Within B2GP-PLYP-D3(BJ)//ωB97X-D3(BJ), the gas-phase dissociative ionization e⁻ + Mo(NtBu)2H → Mo(NtBu)H + NtBu⁺ (rearranged) + 2 e⁻ (remark: not checked against measurements; the double hybrid and the other functionals disagree) is found to have a thermochemical threshold Eth(0 K) of 11.40 eV.
Randomly distributed substitutional V on Si sites in hexagonal vanadium disilicide (P6_222, #180) (c = 3.2/100 per lattice site, or 5% relative to Si sites only, static ions, directional average) was studied in PBEsol + Kubo-Greenwood (remark: not checked against measurements; may be somewhat high, as the method gives the perfect crystal a resistivity too; the host has few or slow carriers, so it may be off severalfold), where its residual resistivity ρ0 equals 123 μΩ-cm and its concentration-normalised residual resistivity of the defects equals 39 μΩ cm per % of sites.
One Kr atom in amorphous SiO2 with one OH group per six Si atoms (Si36O75H6 model) (one cell's bottleneck, 10 Si/10 O ring, center 0.55 Å from nearest undisplaced glass atom, min. contact Kr–H 2.52 Å) was studied in PBE0-D3(BJ) on r²SCAN+rVV10 geometries (remark: not checked against measurements; the glass is a bond-switching model), where its percolation barrier for permeation through the glass, measured from the free gas equals 2.33 eV and its overall diffusion barrier along the optimal minimum-energy path (MEP) through the glass, referenced to the lowest-energy site equals 2.62 eV.
Within B2GP-PLYP-D3(BJ)//ωB97X-D3(BJ), the electron-attachment-induced cleavage of vapor-phase IrO2Br into neutral IrOBr and the atomic oxygen anion (remark: not checked against measurements) is found to have a thermochemical threshold Eth(0 K) of 3.84 eV.
a regular Hf-O bond near the interface of amorphous HfO2 on amorphous SiO2 (2.1 Å into the amorphous HfO2 from interface 1, total charge 0, reaction: Hf-O + HF → Hf-F + H-O) was studied in r²SCAN + harmonic transition-state theory (remark: one path at one site in one model; only H's modes are counted, with one too many at the saddle; no tunnelling; not checked against measurements), where its ratio of forward rate constants for H and D, kf(H)/kf(D), at 125 °C equals 0.9 and its ratio of forward rate constants for H and D, kf(H)/kf(D), at 400 °C equals 0.9.
Within PBE0-D3(BJ)//ωB97X-D3(BJ), the gas-phase reaction HfCp2Cl2 + Si(OH)(CH3)(OSiH3)2 → Hf(OSi(CH3)(OSiH3)2)Cp2Cl + HCl (second reactant: a molecular model of a silanol beside a methyl; surface modeled: a low-k organosilicate) (remark: not checked against measurements) is found to have a ΔH_rxn at 298 K of 2.0 kJ mol⁻¹.
Within r²SCAN ΔSCF on r²SCAN+rVV10 geometries, a C atom (bonded to O and Mo; C-O 1.14 Å, C-Mo 2.07 Å; one of 3 alike) of intact adsorbed Mo(CO)6 on clean Si(100)-p(2×2) surface with asymmetric dimers (coverage 0.85 × 10¹⁴ cm⁻²) (remark: its lab check passed, but had no case like this; at best metastable, as a reacted form is lower; less sure, as electrons probably drifted into a level that the hole pulls down) is found to have a C 1s BE (vs. E_vac of the adsorbate-free surface, one-point calibration to experiment) of 292.15 eV.
Within RPBE, Ga2O3 (C2/m) (β-gallia-type structure, axes b < c < a, β = 104°, in compression along [010], other stresses relaxed) (remark: past the peak, where the crystal may have given way; past the first instability in r2SCAN) is found to have a compressive load per unit instantaneous area at 14.7% axial shortening of 40.8 GPa.
An O atom (neighbours In at 2.11 Å (which has 5 O), In at 2.14 Å (6 O), In at 2.15 Å (4 O), In at 2.17 Å (5 O); 2.64 Å from the defect) at an O vacancy (charge +1; the missing O was bonded to 4 In; nearest metals In at 2.0 Å, In at 2.4 Å, In at 2.6 Å, In at 2.6 Å and Zn at 3.3 Å) in non-crystalline In–Ga–Zn oxide with [In]:[Ga]:[Zn] = 5:1:3 was studied in DFT-r2SCAN (remark: not checked against measurements; a learned potential made the glass; it may ionize in a larger cell), where its isotropic ¹⁷O hyperfine constant a_iso equals -84.0 MHz, its ¹⁷O hyperfine principal value (smallest in magnitude) equals -75.0 MHz, its principal ¹⁷O hyperfine coupling constant of intermediate magnitude equals -75.0 MHz and its ¹⁷O HFC tensor principal value of greatest magnitude equals -103 MHz.
An O atom (bonded to 1 In and 2 Ga; 2.86 Å from the defect) at an O vacancy holding two H (charge +2; as one H on metal and a hydroxyl; the missing O was bonded to 1 In, 1 Ga and 1 Zn; nearest metals Ga at 1.6 Å, Zn at 2.0 Å, Zn at 3.0 Å, In at 3.0 Å and In at 3.6 Å) in amorphous InGaZnO4 with a low mass density of 5.24 g cm⁻³ was studied in DFT-r2SCAN (remark: such values missed their lab check; a learned potential made the glass), where its ¹⁷O NMR quadrupolar coupling parameter C_Q equals 5.33 MHz and its asymmetry parameter η of the electric field gradient tensor equals 0.57.
Within DFT-r2SCAN, InGaZnO4:Sn (R3m, 25% substitution on the Zn site, [Sn] = 3.1×10²¹ cm⁻³) (Ga/Zn layer-ordered crystal, periodic neutral dopants, pristine r2SCAN cell, no SOC) (remark: not checked against measurements) is found to have a dopant-induced energy shift of the lowest-lying state split from the valence-band edge of -0.674 eV, a SW of the lowest VBM sublevel of 16 %, a doping-induced shift of the second-lowest sublevel of the split valence band edge of -0.390 eV and a spectral weight of the second-lowest sublevel of the split valence band edge of 67 %.
Interstitial F in diamond-cubic Ge (Fd-3m) (charge -1, no free-carrier scattering, 1e20 defects/cm³) was studied in HSE06 (partly with r²SCAN force constants) + T-matrix and Boltzmann transport (remark: the same calculation in r2SCAN missed its lab check on dopants that give free carriers), where its decrease in the lattice contribution to the thermal conductivity at room temperature equals 18 % and its increase in thermal resistivity at room temperature equals 3.4 m K/kW.
The removal of one surface atom as Al(g) on F-adsorbed Al(111) (θ = 21.8 F/nm², initially adsorbate-free surface) (cell area 0.83 nm²) was studied in rev-vdW-DF2//r²SCAN+rVV10 (remark: not checked against measurements; a rebuilt layer, which a real surface needn't reach; an upper bound), where its minimum removal energy over the sites sampled, any ligands coming from the surface equals 4.35 eV.
Within r²SCAN+rVV10, a surface Si atom (bonded to 4 Co and 2 Si, and to C of the adsorbate; 1.4 Å below the adsorbate-free surface's top heavy atom) beside reacted CF2 (split into CF (on Co and Si) and F (on Si)) on adsorbate-free (111) surface of CoSi2 with Si/Co/Si as its top three atomic layers (coverage 0.91 × 10¹⁴ cm⁻²) (remark: other products may be lower) is found to have a minimum Si–Co bond length of 2.25 angstrom, a distance from Si to its farthest bonded Co neighbor of 2.31 angstrom, a min. Si-Si bond distance of 2.58 angstrom, a longest Si-Si bond distance of 2.59 angstrom and a d(Si–C_ads) of 2.06 angstrom.
Within r²SCAN+rVV10, the reaction O-[C5H13O2Si]* + HfCp(NMe2)3 → O-Hf(C5H5)(NMe2)2* + [C5H13O2Si]NMe2 (HfCp(NMe2)3 = (cyclopentadienyl)tris(dimethylamido)hafnium) at a full inhibitor layer of trimethoxy(propyl)silane (bound by Si(nPr)(OMe)3 + H* → SiC5H13O2* + CH4O; 2.8 per nm²) on a-SiO2 slab with 4.1 surface OH per nm² (supercell area of 1.45 nm²) (remark: not checked against measurements; from a constrained structure, not a true saddle; one patch of a glass that a learned potential made; the slab has a lower form) is found to have a transition-state energy relative to the separated reactants of 3.46 eV and a ΔE‡ (from the adsorbed state) of 4.15 eV.
the gas-phase dissociative ionization e⁻ + Zn(dmae)2 → Zn(dmae)⁺ + dmae + 2 e⁻ (dmae: 2-dimethylaminoethoxo) was studied in ωB97M-V//ωB97X-D3(BJ) (remark: not checked against measurements), where its thermochemical threshold Eth(0 K) equals 10.82 eV.
the elementary step CH2C* + * → CH2* + C* on Mo(111) was studied in r²SCAN+rVV10//rev-vdW-DF2 (remark: not checked against measurements), where its ΔEr (each adsorbed species calculated separately) equals 0.23 eV.
Within ωB97X-D3(BJ), an intermediate of the gas-phase reaction Si(CH3)3(N(CH3)2) + Si(NH2)4 → Si(CH3)3(NH2) + Si(NH2)3(N(CH3)2) (singlet, with both the old and the new bonds; second reactant: a molecular model of an amino group; surface modeled: silicon nitride) is found to have a Si-N distance (shorter bond that the reaction breaks) of 1.90 Å, a Si-N Mayer bond order (shorter bond that the reaction breaks) of 0.73, a Si-N distance (longer bond that the reaction breaks) of 1.92 Å, a Si-N Mayer bond order (longer bond that the reaction breaks) of 0.82, a Si–N bond length (shorter bond formed by the reaction) of 1.95 angstrom and a Si-N Mayer index, shorter of the reaction's new bonds of 0.64.
A surface Cu atom (bonded to H and 9 Cu, and to Si of the adsorbate; 0.1 Å above the adsorbate-free surface's top heavy atom) beside intact adsorbed SiH3 on adsorbate-free Cu(111) (coverage 1.14 × 10¹⁴ cm⁻²) was studied in RPBE ΔSCF on r²SCAN+rVV10 geometries (remark: its lab check passed, but had no case like this), where its Cu 2p3/2 BE (vs. EF, one-point calibration to experiment) equals 932.99 eV and its Cu 2p3/2 binding energy shift relative to the substrate peak equals 0.18 eV.
The reaction CH3(g) + H* → CH4(g) (abstraction by a radical) at a surface Al atom on AlN (0001) face covered with adsorbed hydrogen (H coverage of 3/4 monolayer, surface supercell of 1.00 nm²) was studied in HSE06-D3(BJ)//r²SCAN+rVV10 (remark: not checked against measurements), where its E_ads before reaction (negative = bound) equals -1.09 eV, its reaction energy from separated reactants to separated products equals -1.01 eV, its ΔE_rxn from the separated reactants to the adsorbed products, prior to desorption equals -1.64 eV and its desorption energy of the gaseous product equals 0.63 eV.
Within transition-state theory on optB88-vdW//r²SCAN+rVV10, tricarbonyl(trimethylenemethane)ruthenium adsorbed on a full inhibitor layer of aniline (bound by aniline → aniline*; 1.8 per nm²) on clean platinum (111) surface (surface cell area 1.67 nm², p = 10 Pa) (remark: not checked against measurements; it binds more strongly between the inhibitors; rates may be too high at low temperature; with estimated vibrations) is found to have a log10 of the equilibrium fractional coverage of the molecular (non-dissociated) precursor state at 250 °C, ignoring its reactions of -6.9.
anti-post-perovskite V3PN ((111)-oriented single crystal, current direction [1-10], completely diffuse boundary scattering at the surfaces) was studied in r²SCAN + a Boltzmann size-effect model (remark: not checked against measurements; its bulk resistivity comes from a calculation that missed its lab check; the mean free path is too short for Boltzmann transport to be reliable), where its square-wire resistivity at 295 K and 5 nm linewidth equals 128 μΩ-cm, its square-wire resistivity at 295 K and 10 nm linewidth equals 108 μΩ-cm and its square-wire resistivity at 295 K and 20 nm linewidth equals 98.9 μΩ-cm.
The reaction HfI4 → HfI3* + I* on hydroxylated monoclinic ZrO2(-111), with 4.5 bridging OH per nm² (1.33 nm² cell, gas at 10 Pa) was studied in transition-state theory on rev-vdW-DF2//r²SCAN+rVV10 (remark: this method missed its lab check on sticking probabilities; includes a rearrangement of the surface), where its Arrhenius parameter Ea for the rate constant from the adsorbed state at 250 °C equals 0.42 eV, its log10 of the rate constant from the adsorbed state in s⁻¹ at 250 °C equals 8.3 and its log10(r_fwd / s⁻¹) per site at 250 °C, reverse reaction neglected equals 3.9.
The ligand transfer F* + TiCl4 → Cl* + TiFCl3, which hands Cl to a top Al atom (originally bonded to 5 F) on α-AlF3(01-12) at its fivefold site (1.92 nm² cell) was studied in r²SCAN+rVV10 (remark: this method missed its lab check on barriers; a higher saddle may lie on the way; a lower path may exist; the saddle may be that of another motion), where its ΔE‡ relative to the adsorbed state equals 1.15 eV, its transition-state energy relative to the separated reactants equals -0.47 eV and its energy barrier of the back reaction from the adsorbed products equals 0.06 eV.